Calculated properties

[r²SCAN + SOC] trigonal SiAs4Te7 (#164) (remark: The undoped crystal's own electrons and holes change the coefficient by 10 μV/K or more up to 10¹⁹ per cm³ at 300 K, up to 10²⁰ at 600 K and up to 10²⁰ at 900 K, and the second set's often at heavier doping and lower temperature too. Those values, of which some even have their sign reversed, hang on the gap, and on giving electrons and holes the same relaxation time. r2SCAN usually makes a gap too narrow. HSE06 gives these bands a gap of 0.17 eV): thermoelectric power of the undoped crystal parallel to the a axis at room temperature = 41 uV/K, thermoelectric power of the undoped crystal parallel to the a axis at 600 K = -29 uV/K, thermoelectric power of the undoped crystal parallel to the a axis at 900 K = -58 uV/K, Seebeck tensor component Scc at room temperature without doping = 291 uV/K
[HSE06 + SOC] tetragonal Nb2Co2GaBi (#122), electron transport: Seebeck coefficient at 900 K and a carrier concentration of 1e+18 cm⁻³ = -719 uV/K, Seebeck coefficient at 900 K and a carrier concentration of 1e+19 cm⁻³ = -542 uV/K, Seebeck coefficient at 900 K and a carrier concentration of 1e+20 cm⁻³ = -346 uV/K, Seebeck coefficient at 900 K and a carrier concentration of 1e+21 cm⁻³ = -166 uV/K
[r²SCAN + SOC] rhombohedral Y3MnNi8 (#160): magnetic anisotropy constant K = -0.0090 MJ/m³, magnetic anisotropy ΔE = -0.0097 meV per magnetic atom
[r²SCAN+rVV10 with HSE06 band edges] BiOCl monolayer on a WSi2 (110) electrode (remark: the sheet didn't stay whole; this method failed a lab check: a barrier's change between two contacts, against spectra): electron injection barrier = -0.559 eV
[DFT-r2SCAN] LaFe2SiN (Cmcm): EFG asymmetry parameter η at the Fe site = 0.28
[DFT-r2SCAN] triclinic Sr2RhIrO8 (#2), iridium-193 Mössbauer spectra: iridium quadrupole splitting Δ = -3.06 mm/s, EFG Vzz (Ir) = -19.4 ×10²¹ V/m², EFG asymmetry parameter η at the Ir site = 0.37
[GW (G0W0 from r²SCAN)] monoclinic AgGaTeSe (#9): calculated min. direct gap = 1.49 eV, calculated band gap in the presence of spin-orbit coupling = 1.40 eV, calculated smallest same-k valence-to-conduction gap with SOC = 1.40 eV
[r²SCAN+rVV10] monoclinic Bi4As3Se (#6): lowest plasmon energy = 15.61 eV, hyperbolic spectral bandwidth Δ(ħω) = 0.00 eV
[r²SCAN + SOC] tetragonal Hf8Ti2FeSb5 (#97): orbital moment per Ti atom (M ∥ c) = -0.003 μB, local orbital moment on Hf for spin quantisation along the a axis = -0.010 μB, local orbital moment on Ti for spin quantisation along the a axis = -0.001 μB
[r²SCAN + SOC] rhombohedral MgTi2Fe8Ga (#160): magnetic anisotropy constant K = -0.0024 MJ/m³, magnetic anisotropy ΔE = -0.0002 meV per magnetic atom
[DFT-r2SCAN] tetragonal HfMnPt2 (#123): EFG Vzz (Hf) = -6.48 ×10²¹ V/m², Hf NQCC (absolute value) = 528 MHz, max. NQR freq. (Hf) = 113 MHz, EFG Vzz (Mn) = -0.05 ×10²¹ V/m²
[r²SCAN + SOC] Fe2NiZn (P4mm): local orbital moment on Ni for spin quantisation along the a axis = 0.028 μB
[r²SCAN+rVV10 shifted to the HSE06 gap] orthorhombic Rb2K2P3 (#63): α_direct at λ = 589 nm = 9.2 per μm
[DFT-r2SCAN] film of ZrSi2 on AlGaAs2 (001): interfacial energy γ = 0.08 J/m²
[r²SCAN + SOC] orthorhombic CoPt2Zn (#65): orbital moment per Co atom (M ∥ c) = 0.045 μB
[r²SCAN+rVV10 shifted to the HSE06 gap] monoclinic C11H15N5O6 (#4): V-number = 5.4
[r²SCAN with HSE06 band edges] film of Nb3Os on InGaAs2 (110) (remark: this method failed its lab check): electron injection barrier = 0.00 eV
[r²SCAN + SOC] tetragonal MoFeNiIr (#119): Ni orbital magnetic moment (spin quantization axis along [110]) = 0.007 μB, Ir orbital magnetic moment (spin quantization axis along [110]) = 0.016 μB
[DFT-r2SCAN] tetragonal Ni15IrZn4 (#123), iridium-193 Mössbauer spectra: iridium quadrupole splitting Δ = -0.45 mm/s, EFG Vzz (Ir) = -2.90 ×10²¹ V/m², EFG asymmetry parameter η at the Ir site = 0.00
[DFT-r2SCAN] hexagonal GdPdHg (#189): EFG asymmetry parameter η at the Gd site = 0.35, EFG Vzz (Hg) = 6.83 ×10²¹ V/m², EFG asymmetry parameter η at the Hg site = 0.43
[DFT-r2SCAN] orthorhombic MgUB2O7 (#57), temp. 300 K: percentage of the inverse lifetime of heat-carrying phonons due to four-phonon collisions = 9, 100 × κC/(κP + κC) = 10
[DFT-r2SCAN] orthorhombic Sc5Ir2Ga5 (#71), iridium-193 Mössbauer spectra: iridium quadrupole splitting Δ = -2.79 mm/s, EFG Vzz (Ir) = -18.1 ×10²¹ V/m², EFG asymmetry parameter η at the Ir site = 0.12
[HSE06 + SOC] tetradymite-type Bi2Te2Se (R-3m), holes: Seebeck coefficient at 900 K and a carrier concentration of 1e+18 cm⁻³ = -14 uV/K
[r²SCAN+rVV10] monoclinic K4AuHI2 (#10), gold-197 Mössbauer spectra: gold quadrupole splitting Δ = -0.48 mm/s, EFG Vzz (Au) = -4.21 ×10²¹ V/m², EFG asymmetry parameter η at the Au site = 0.70
[DFT-r2SCAN] monoclinic Ag3OsI2F6 (#12), osmium-189 Mössbauer spectra: electric quadrupole interaction parameter eQV_zz for osmium = 2.75 mm/s, EFG Vzz (Os) = 3.86 ×10²¹ V/m², EFG asymmetry parameter η at the Os site = 0.32
[DFT-r2SCAN] tetragonal HfTaMn2Ir2Al2 (#115): max. NQR freq. (Ta) = 19.3 MHz
[DFT-r2SCAN] orthorhombic Ti2IrPt5 (#55): Ir NQCC (absolute value) = 108 MHz, max. NQR freq. (Ir) = 54.1 MHz
[r²SCAN+U with HSE06's shift] (B2O3)0.545(SiO2)0.374(La2O3)0.081 glass (remark: a learned potential made the glass): calculated Eg (Tauc) = 6.844 eV, refractive index at 633 nm = 1.552
[HSE06 + SOC] InGaN (In content 18.75%)/InAlN (In content 18.75%) on GaN(0001) (remark: this method failed a lab check: barrier for holes): VBO (In0.1875Ga0.8125N relative to In0.1875Al0.8125N) = 0.560 eV
[DFT-r2SCAN] orthorhombic Ag2ZnF4 (#55): Fröhlich α (holes) = 9.94
[DFT-r2SCAN] Zr3MnCo7Ir (R3m), 193Ir Mössbauer spectrum: iridium quadrupole splitting Δ = -2.21 mm/s, EFG Vzz (Ir) = -14.4 ×10²¹ V/m², EFG asymmetry parameter η at the Ir site = 0.00
[HSE06 + SOC] trigonal MoSeS (#164): thermoelectric power of the undoped crystal parallel to the a axis at 600 K = -118 uV/K, Seebeck tensor component Scc at 600 K without doping = -773 uV/K